First-principles data

Q: What does DFT (LDA) give for an isolated sheet of alpha-PbO [P4/nmm] (thickness of 3 layers)?
A: The valence band maximum below the vacuum level is 4.49 eV.

Task: estimate the DFT-r2SCAN result for a (110)-oriented surface of ordered Sc0.6In0.4N [C2/m] (9.1 Å thick layer).
Answer: valence band maximum below the vacuum level 4.10 eV